a thermal average over PBEsol's bands (fitted to HSE06's, with spin-orbit coupling) gives tetragonal ordered In<sub>0.5</sub>Al<sub>0.5</sub>P [P-4m2, #115] a hole conductivity effective mass (HSE06 bands) of 0.528 m_e. a thermal average over PBEsol's bands (fitted to HSE06's, with spin-orbit coupling) predicts that tetragonal AlCuTe<sub>2</sub> [I-42d, #122] has a hole conductivity effective mass (HSE06 bands) of 0.515 m_e.